Crystal; Space group; Case; Functional; Remark; Result
monoclinic YAl3N4; Cm, #8; Pd dopant on an Al site, ordered alloy, 2a site coordinated by 4 N at an average distance of 1.95 Å, under the growth conditions most favorable for this defect, Δμ_Pd = -0.22 eV and Δμ_Al = -2.23 eV relative to the elemental phases; r²SCAN with HSE06 band edges; "the host itself is unstable; the chemical potentials are unsure; an unsure finite-size correction; not checked against measurements"; formation energy (charge +3, Fermi level at VBM) 1.46 eV
HZO; Pc, #7; Ta dopant on a Hf site next to a missing O atom, polar orthorhombic phase, Hf and Zr in alternate (001) planes, charge 0, spin 1/2, on the O site with 2 Hf and 2 Zr at a mean 2.19 Å, about C1 symmetry, nucleus: Zr with 6 O at 2.07 to 2.21 Å, 3.32 Å from the atom with the most spin; DFT-HSE06; "hardly checked against measurements for such a metal; the isotropic part lacks core polarization"; ⁹¹Zr anisotropic hyperfine coupling constant b (A∥ = a + 2b) -1.44 MHz
YSi; Cmcm; randomly placed Si atoms on Y sites, 6.2 per 100 lattice sites, or 12% of the Y sites, atoms at rest, averaged over directions; r²SCAN + Kubo-Greenwood on PBEsol geometries; many defects may have changed form on relaxing; "residual resistivity ρ_0 148 μΩ-cm; specific residual resistivity of the defects ρ_0/c 24 μΩ cm per % of sites"
conversion of surface-bound cyclo[CCCHCH(O)CHCH] to cyclo[CCCHCCH(O)CH] by O adatoms, with OH* as co-product, on Ir(100); -; -; r²SCAN+rVV10//rev-vdW-DF2; not checked against measurements; reaction energy relative to isolated adsorbed species, without coadsorbate interactions 0.91 eV
orthorhombic titanium monosilicide; Pnma, #62; vacancy-mediated Zn diffusion, Si-site substitution plus Si vacancy, b < c < a cell convention; DFT-r2SCAN; "not checked against measurements; activation energies built on it missed their lab check"; "energy barrier for migration parallel to [100] 3.01 eV; upper bound on the migration barrier for three-dimensional diffusion 3.10 eV; E_saddle,max (solute hops) − E_min (solute–vacancy pair) 2.89 eV"
cubic tantalum monocarbide; Fm-3m, #225; suspended (100)-oriented film, 1.34 nm in thickness,, at 300 K, for charge transport in the [001] direction in a slab of 6 atomic planes; PBEsol + non-self-consistent spin-orbit coupling on rescaled r²SCAN geometries; not checked against measurements; "ballistic conductance normalised to width 14.5 G₀/nm; ballistic conductance per unit cross-sectional area 0.843 ×10¹⁵ S/m²; ballistic conductance per unit area relative to bulk 0.889; bulk-normalized conductivity (CRTA, same τ as bulk) 0.774"
vacuum-separated ZrO2 (111) slab containing 6 cation planes and constructed from the non-centrosymmetric orthorhombic structure (space group Pca2_1); -; c as the polar axis, 1×2 supercell of area 92 Å², positive and negative faces capped with 2 OH⁻ and 2 H⁺ respectively, 1 Zr replaced by Si in the cation layer nearest the negative face; r²SCAN+rVV10; not checked against measurements; Si dopant formation energy with α-cristobalite as the source and m-ZrO2 as the sink 0.606 eV per Si
Ni at the Σ11 (332)[1-10] STGB in fcc Cu; -; 0.83 solute atoms/nm²; DFT-r2SCAN; "this method missed its lab check; the solute's site lies off the boundary plane"; most negative segregation energy among the sites, from the most stable site in bulk Cu (negative = attractive) 0.00 eV
MoSe2 (bottom)/MoSe2 (middle)/WSe2 (top) in AbA CaC AbA registry; -; stacking listed bottom to top, anions in uppercase, layers strained to a common in-plane lattice constant; optB86b-vdW; "not checked against measurements; sensitive to the choice of valence shells"; interlayer binding energy per van der Waals gap 24.88 meV Å⁻²
Al-terminated NiAl(100) surface with one Al atom at 2.9 Å depth replaced by Br; -; -; RPBE on rescaled rev-vdW-DF2 geometries; "the same calculation in rev-vdW-DF2 missed its lab check on pure metals; run without spin, though it may be magnetic"; segregation energy E_seg with respect to the same type of site at a depth of 5.7 Å (negative if this site is favoured) -0.37 eV
a-GaZnO (Ga:Zn = 1:5); -; "O atom (bonded to 1 Ga and 3 Zn; 3.09 Å from the defect) at an O vacancy holding two H (charge 0; as two H on metals; the missing O was bonded to 4 Zn; nearest metals Zn at 2.0 Å, Zn at 2.1 Å, Zn at 2.4 Å, Zn at 2.8 Å and Zn at 2.9 Å)"; DFT-r2SCAN; "not checked against measurements; a learned potential made the glass; includes a lasting rearrangement of the glass; with the core hole its sign may differ"; "ΔE_B(O 1s, initial state) with respect to the pristine-film O average 0.71 eV; O 1s BE shift (initial state only, same atom, defective minus pristine) 0.52 eV"
gas-phase dissociation SbH(NEtMe)2 → Sb(NEtMe)2 + H; -; -; B2GP-PLYP-D3(BJ)//ωB97X-D3(BJ); not checked against measurements; bond dissociation energy at 0 K 2.63 eV
clean Rh(111) surface; -; Mo atom (bonded to O and 4 Cl, and to Rh of the surface) of intact adsorbed MoOCl4, surface coverage 1.01 nm⁻²; r²SCAN ΔSCF on r²SCAN+rVV10 geometries; "its lab check passed, but had no case like this; its calibration, in a metal, may not carry over; at best metastable, as a reacted form is lower; less sure for a transition metal in a compound"; Mo 3d5/2 BE (vs. E_F, one-point calibration to experiment) 229.12 eV
W growth on W(110) by thermal ALD, half-cycle A: W(C6H6)2, half-cycle B: HCOOH; -; doses: 10 Pa for 2 s then 100 Pa for 10 s, with 5 s purges; a mean-field microkinetic model on r²SCAN+rVV10//rev-vdW-DF2 (worse than guessing on published processes); "this model missed its lab check; the model has no sink for the precursor's carbon, so any that stays limits growth; saturation is unsure, as dense layers rebuild the surface; no growth of W, with solid W17O47 favoured; that may be false, as this functional puts deposition too far uphill"; net GPC (W, 100 °C) 0.00 atoms/nm²
Mn in place of one Mo atom 5.2 Å below the Mo(111) surface; -; -; BEEF-vdW on rescaled rev-vdW-DF2 geometries; the same calculation in rev-vdW-DF2 missed its lab check on pure metals; substitutional incorporation energy of an isolated Mn atom, with the displaced Mo placed in solid Mo -2.74 eV
B at the C site with added H near the interface between SiO2 and 4H-SiC(11-20); -; 2.2 Å deep in the 4H-SiC, measured from interface 1; TASK; "one site in one model; shallow levels aren't counted"; "trap charge state in equilibrium with E_F at E_v of 4H-SiC 1 e; q at E_F = E_CBM (4H-SiC) 0.00 e"
La2O3(0001) (hexagonal, hydroxylated, 10.0 OH/nm²); -; "band of the bend of OH bonded to two La (mixed with the bend of OH bonded to three La; one mode per cell) at the reacting site after the step O-H* + HfCl4 → O-HfCl3* + HCl, slab model with a cell area of 1.2 nm²"; r²SCAN+rVV10; "one of several forms of this termination; the product may have lower forms; less sure, as it couples to atoms that were held"; share of the assigned vibration in the band 53 %
gaseous CrO2(OH)(OiPr); -; name: hydroxo(isopropoxo)dioxochromium; binary-encounter-Bethe (BEB) theory on G0W0 levels//ωB97X-D3(BJ); not checked against measurements; "peak total electron-impact ionisation cross-section 18.3 Å²; electron energy at the peak of the ionisation cross section 89 eV"
As DB (AsGaIn back-bonded) near Al2O3/In0.5Ga0.5As(001) with As termination; -; 1.3 Å into the In0.5Ga0.5As from interface 1, the upper As-terminated (001) face of In0.5Ga0.5As against Al2O3, total charge 0, reaction: As-H → bare As + H on a nearby anion; DFT-HSE06; "one path at one site in one model; the products have a lower arrangement; not checked against measurements"; "back-reaction barrier, E_b,rev 0.32 eV; reaction energy, ΔE 1.54 eV"
hexagonal tungsten carbide; P-6m2, #187; decohesion between adjacent (01-12) planes, WC prototype, cleaved along a stepped path in a 5.79 Å by 5.82 Å cell; RPBE on rescaled r²SCAN geometries; "not checked against measurements; may be of another magnetic state"; relaxed W_sep (two-surface total, lowest-energy r2SCAN geometry found) 7.02 J/m2
orthorhombic dinickel silicide; Pnma, #62; Sn dopant on a Ni site, lowest-energy inequivalent site; DFT-r2SCAN; not checked against measurements; Sn impurity formation energy, referenced to bulk Sn and bulk Ni 3.57 eV
HfO2; Pca21; Y on Hf's site next to interstitial H, charge -1, spin 1/2, about C1 symmetry, nucleus: O with 2 Hf at 2.01 to 2.04 Å and 1 Y at 2.29 Å, 2.37 Å from the atom with the most spin; DD-PBE0 on HSE06 geometries; "this charge is never the stable one; the electron may be partly the host's own"; "Fermi contact hyperfine coupling a_iso of ¹⁷O -13.9 MHz; ¹⁷O anisotropic HFCC A_aniso (A∥ = A_iso + 2A_aniso) -6.59 MHz; nuclear quadrupole coupling constant of ¹⁷O 1.04 MHz; ∫(ρ↑ − ρ↓) dV over the atom's Voronoi cell 0.040 electrons"
low-density a-InGaZnO4 (ρ = 4.75 g/cm³); -; "O atom (neighbours Ga at 1.85 Å (which has 4 O), In at 2.09 Å (4 O), Zn at 2.10 Å (4 O), In at 2.28 Å (6 O); 3.11 Å from the defect) at an O vacancy holding one H (charge 0; as H on metal; the missing O was bonded to 3 In; nearest metals In at 1.8 Å, In at 2.0 Å, In at 2.2 Å, Zn at 3.1 Å and Zn at 3.3 Å)"; LAK on r²SCAN geometries; "not checked against measurements; a learned potential made the glass; it may ionize in a larger cell; this form is never the stable one in HSE06"; "isotropic ¹⁷O hyperfine constant a_iso -58.8 MHz; oxygen-17 principal hyperfine parameter A of smallest magnitude -49.8 MHz; ¹⁷O hyperfine principal value (intermediate in magnitude) -49.9 MHz; ¹⁷O hyperfine principal value (largest in magnitude) -76.7 MHz"
NH3-mediated In–O bond scission in the In2O3 model cluster In(OH)2(H2O)-OIn(OH)2(H2O) in water; -; explicit solvation by 3 further H2O, 1 mol dm⁻³ etchant, mechanism in which the metal first coordinates the new ligand; ωB97M-V/C-PCM//B3LYP-D4; "this method missed its lab check; includes the metal's uptake of water; the metal may hold too few waters; forms with a further bridge, which can be much lower, were left out"; ΔG of TS1 for In-N bond formation at 25 °C with respect to the separate reactants -46.7 kJ mol⁻¹
slab of Ge(100)-(2×1) with one OH and one H bonded to every dimer, OH lining one side of the row and H the other; -; etch step (*Ge)2(*GeH)Ge(OH) + HCl(g) → (*Ge)2(*GeH)GeCl + H2O(g) (HCl replacing OH), the Ge whose 1.80 Å bond is severed, initially bonded to O (1.80 Å) and Ge (2.44, 2.45, 2.52 Å), simulation cell of 1.28 nm²; r²SCAN+rVV10; "a proton is already shared or passed in the adsorbed state; the saddle covers only a later part of the step"; change in zero-point energy from the adsorbed reactant to the transition state 0.02 eV
trigonal divanadium nitride; P-31m, #162; vacancy-mediated Ge diffusion, V-site substitutional–vacancy pair, vacancy also on the V site; PBEsol on r²SCAN geometries; "not checked against measurements; the host rearranges differently round the pair and the lone vacancy"; impurity–vacancy binding energy (positive if attractive) 0.97 eV
indium(III) arsenide; -; W dopant on an In site, defect charge +1, spin moment 2 μ_B, concentration 1·10²⁰ cm⁻³, neglecting scattering by free electrons and holes; HSE06 (partly with r²SCAN force constants) + T-matrix and Boltzmann transport; "the same calculation in r2SCAN missed its lab check on dopants that give free carriers; the defect's scattering is probably a little low; leaves out scattering by the defect's spin or reorientation"; "reduction in lattice thermal conductivity at 300 K 27 %; defect contribution to the thermal resistivity at 300 K 13 m K/kW"
InAlP2 (P-4m2) with C on 12.5% of the In sites (1.4×10²¹ cm⁻³); -; ordered alloy, periodic array of neutral dopants, at the undoped r2SCAN lattice, site symmetry m, no spin-orbit coupling; HSE06 on r²SCAN geometries; "not checked against measurements; another form is close in energy, and other methods may prefer it"; "calculated ε̄_p(maj) − E_V of the in-gap C p level, majority spin 0.31 eV; calculated E_min − E_VBM of the majority-spin C p in-gap band 0.24 eV; calculated upper band edge of the in-gap C p level (majority spin) above the VB edge 0.34 eV; electron filling of the majority-spin carbon p level in the bandgap 100 %; C character of the majority-spin C p level in the band gap 28 %"
4H-silicon carbide; P63mc, #186; Cl dopant on a C site next to a vanadium dopant on a Si site, 4H polytype, charge +1, spin 3/2, on the quasi-cubic site of C and the quasi-cubic site of Si, about Cs symmetry, nucleus: Si with 3 C at 1.83 to 1.84 Å, 1 Cl at 2.55 Å and 2 Si at 2.61 to 2.63 Å, 4.05 Å from the atom with the most spin; DD-PBE0 on HSE06 geometries; -; ∫(ρ↑ − ρ↓) dV over the atom's Voronoi cell 0.338 electrons
the reaction MoO2Br2* + SiH3* → MoO2Br* + SiH3Br* on Mo/Si-terminated tetragonal MoSi2(110); -; -; r²SCAN+rVV10//rev-vdW-DF2; this method puts whole depositions too far uphill; reaction energy relative to isolated adsorbed species, without coadsorbate interactions 0.28 eV
the reaction Ta(CH3)2(NH)Cl2* → Ta(CH3)2NCl2* + H* on N-terminated ε-TaN(10-11); -; -; rev-vdW-DF2; "this method missed its lab check; the barrier may be far too high, as the path may not begin at the reactant's lowest pose"; activation energy from the adsorbed reactant 0.95 eV
dissociation of adsorbed Si3H8 into adsorbed SiH3SiH2SiH2 and H on the Si-terminated C54-TiSi2(111) surface precovered with 4.4 CH3CH(CH3)O/nm²; -; periodic surface cell of 1.36 square nanometres; RPBE//rev-vdW-DF2; "not checked against measurements; the surface itself rearranges; the layer rearranges into a lower form than its reference; an adsorbed state may be short-lived; it may split as it lands; the layer rearranges into a higher form than its reference, and a lower one may exist; the layer has a lower arrangement that the search missed; the search may have missed a lower arrangement of the layer"; reaction energy relative to isolated adsorbed species, without coadsorbate interactions 1.66 eV